DFT results

Boltzmann equation in r2SCAN+U gives Ni4O(PO4)2 [P2_1/c] a share of the lattice thermal conductivity that is tunnelling between modes at 300 K by the Boltzmann equation in r2SCAN+U of 17.39 % and a mean width of the phonons, as a share of their frequency, at 300 K by the Boltzmann equation in r2SCAN+U of 2.17 %.